Simulation summary

* CsCl-type RuSi, lead-for-ruthenium substitution, Pb doping level: 25%: r2SCAN+SOC density of states within about 0.4 eV of the Fermi level 0.385 states/eV per atom
* Ti-Cd-Cu-Ag compound Ti<sub>8</sub>Cd<sub>2</sub>CuAg [Pmm2]: GGA-PBEsol density of states within about 0.4 eV of the Fermi level 0.920 states/eV per atom, shear modulus (Hill average) 38.86 GPa, Young's modulus (Hill average) 104.9 GPa, highest zone-centre vibration of the computed cell 286.0 cm⁻¹, Poisson's ratio (Hill average) 0.349, longitudinal speed of sound in a polycrystal 5.088 km/s
* tantalum molybdenum nitride Ta<sub>2</sub>MoN<sub>3</sub> [P-6m2], phosphorus-for-nitrogen substitution (next to 6 Ta), substitution level 1/12: r2SCAN+rVV10+SOC density of states within about 0.4 eV of the Fermi level 0.315 states/eV per atom
* Cu-In compound CuIn [C2/m], lead-for-indium substitution (next to 6 Cu and 6 In), substitution level 1/15: DFT-LDA density of states within about 0.4 eV of the Fermi level 0.270 states/eV per atom
* calcium yttrium zirconium phosphide CaY<sub>2</sub>ZrP<sub>4</sub> [P2/m], neutral antisite zirconium on the calcium sublattice, periodic cell with 32 atoms: MS-PBEl density of states within about 0.4 eV of the Fermi level 0.171 states/eV per atom
* Hf-Al compound Hf<sub>5</sub>Al<sub>11</sub> [P4mm]: r2SCAN+D3(BJ) density of states within about 0.4 eV of the Fermi level 0.346 states/eV per atom
* zirconium palladium phosphide Zr<sub>3</sub>Pd<sub>4</sub>P<sub>4</sub> [Immm], tellurium-for-phosphorus substitution (8-fold site), substitution level 1/12: MVS density of states within about 0.4 eV of the Fermi level 0.375 states/eV per atom
* ordered Sn<sub>1.5</sub>Si<sub>0.5</sub>C [P1]: HSE density of states within about 0.4 eV of the Fermi level 0.097 states/eV per atom
* SnSTe [Imma], neutral missing tellurium atom, periodic cell with 36 atoms: r2SCAN+rVV10 density of states within about 0.4 eV of the Fermi level 0.224 states/eV per atom
* ZrMn<sub>2</sub>CSi [Cmcm], nitrogen-for-carbon substitution, substitution level 1/6: r²SCAN density of states within about 0.4 eV of the Fermi level 0.536 states/eV per atom, spin polarisation near the Fermi level 13.85 %, net spin moment of the cell 22.9 μB, largest spin moment on one atom 2.369 μB
* Ca-Ni-Al compound CaNi<sub>3</sub>Al<sub>2</sub> [P6/mmm], neutral missing nickel atom, periodic cell with 36 atoms: HSE density of states within about 0.4 eV of the Fermi level 0.285 states/eV per atom
* magnesium indium manganese sulfide Mg<sub>2</sub>In<sub>3</sub>MnS<sub>8</sub> [R-3m], neutral missing magnesium atom, periodic cell with 28 atoms: GGA-PBEsol density of states within about 0.4 eV of the Fermi level 0.194 states/eV per atom, spin polarisation near the Fermi level 13.32 %, net spin moment of the cell 6 μB, largest spin moment on one atom 2.870 μB
* W<sub>3</sub>Si<sub>5</sub>C<sub>8</sub> [Pm], neutral missing tungsten atom (site 1 of 3), periodic cell with 64 atoms: GGA-PBEsol density of states within about 0.4 eV of the Fermi level 0.315 states/eV per atom
* HfPd2P2 [P-3m1], neutral Hf-on-P antisite, 30-atom cell: HSE density of states within about 0.4 eV of the Fermi level 0.390 states/eV per atom
* Ba5Al6 [P-6m2], neutral Ba interstitial, 33-atom cell: r²SCAN density of states within about 0.4 eV of the Fermi level 0.557 states/eV per atom
* HfTaS2Se2 [Cm]: optPBE-vdW density of states within about 0.4 eV of the Fermi level 0.343 states/eV per atom
* Zr2Al2Si2C5 [R-3m]: GGA-PBEsol density of states within about 0.4 eV of the Fermi level 0.143 states/eV per atom
* La8GeSe4S3 [R-3m]: r2SCAN+SOC density of states within about 0.4 eV of the Fermi level 0.481 states/eV per atom
* fcc Pt: GGA-PBEsol density of states within about 0.4 eV of the Fermi level 1.508 states/eV per atom
* strontium manganese iron oxide Sr<sub>3</sub>Mn<sub>2</sub>FeO<sub>9</sub> [P3m1], neutral missing strontium atom (site 2 of 3), periodic cell with 45 atoms: r2SCAN+rVV10 density of states within about 0.4 eV of the Fermi level 0.237 states/eV per atom, spin polarisation near the Fermi level 25.02 %, net spin moment of the cell 10.06 μB, largest spin moment on one atom 2.694 μB
* Pt-Cu-Al compound Pt<sub>3</sub>CuAl<sub>2</sub> [P4/mmm], zinc-for-copper substitution, substitution level 1/4: HSE density of states within about 0.4 eV of the Fermi level 0.237 states/eV per atom
* Sc-Pt-Pd compound Sc<sub>2</sub>PtPd [Fm-3m]: r²SCAN density of states within about 0.4 eV of the Fermi level 0.604 states/eV per atom
* yttrium aluminum germanide Y<sub>3</sub>Al<sub>4</sub>Ge<sub>2</sub> [P31m]: BEEF-vdW density of states within about 0.4 eV of the Fermi level 0.425 states/eV per atom
* Ru-Ni-Al compound RuNi<sub>3</sub>Al<sub>4</sub> [Cmmm]: HSE03 density of states within about 0.4 eV of the Fermi level 0.330 states/eV per atom
* Hf-Mo-Zn compound Hf<sub>2</sub>MoZn<sub>2</sub> [Cmmm]: N12 density of states within about 0.4 eV of the Fermi level 0.782 states/eV per atom
* Hf3Te2 [I4/mmm]: HSE06+D3(BJ) density of states within about 0.4 eV of the Fermi level 0.355 states/eV per atom
* ordered NbAs<sub>0.375</sub>P<sub>0.625</sub> [Pmm2], tantalum-for-niobium substitution (site 8 of 8), Ta doping level: 6.25%: optB86b-vdW density of states within about 0.4 eV of the Fermi level 0.287 states/eV per atom
* barium calcium manganese oxide BaCaMn<sub>2</sub>O<sub>5</sub> [P4/mmm], bismuth-for-calcium substitution, substitution level 1/4: TASK (remark: not the ground state) density of states within about 0.4 eV of the Fermi level 0.173 states/eV per atom, spin polarisation near the Fermi level 100 %, net spin moment of the cell 33 μB, largest spin moment on one atom 3.920 μB
* Mg-Nb-Ir-Ni compound MgNbIrNi [F-43m]: r²SCAN density of states within about 0.4 eV of the Fermi level 0.809 states/eV per atom
* Hf2InC MAX phase [P63/mmc], neutral C vacancy, 32-atom cell: r²SCAN density of states within about 0.4 eV of the Fermi level 0.309 states/eV per atom
* lanthanum rhodium gallium germanide LaRh<sub>2</sub>GaGe [I4mm], silicon-for-gallium substitution, substitution level 1/5: HSE density of states within about 0.4 eV of the Fermi level 0.365 states/eV per atom
* ordered Sn<sub>0.4</sub>Ge<sub>0.6</sub> [I4<sub>1</sub>], neutral antisite germanium on the tin sublattice, periodic cell with 30 atoms: HSE density of states within about 0.4 eV of the Fermi level 0.029 states/eV per atom